First-principles data

When Zr3S3SeTe2 in Cm, No. 8 is calculated with HSE06+D3(BJ), the calculated direct gap Eg,dir is 0.978 eV.

When SrNiCuGa in R3m is calculated with AM05, the atomic volume is 19.5 Å^3/atom.